- Ag2ZnO2 (space group P2_1/c, monoclinic): r2SCAN magnetization M 0.00 μB/atom
- Ho13Cr5Sb6O42 (space group C2/m, monoclinic): r2SCAN+U enthalpy of formation -3.05 eV per atom
- Cu2Al2Te3Se (space group C2, monoclinic): DD-RSH-CAM with spin-orbit coupling calculated VBM–CBM gap 2.29 eV
- Hf4Ta5C6 (space group Cm): PBEsol ρ_calc 14.10 g/cc, formation energy ΔEcp relative to the most competing phases 13 meV per atom, total DOS at the Fermi energy 0.21 per eV per atom
- CuTeSeBr (space group P21/c): HSE06 calculated VBM–CBM gap 1.81 eV
- Cu4ZrSe4 (space group P-43m): HSE06 volume 21.4 Å3/atom
- BaPbLa2Ga2O8 (1 0 -2) (space group P2_1, monoclinic): r2SCAN surface formation energy 0.93 J/m^2
- MoReOs6 (space group P-6m2, hexagonal): r2SCAN volume 14.2 Å3/atom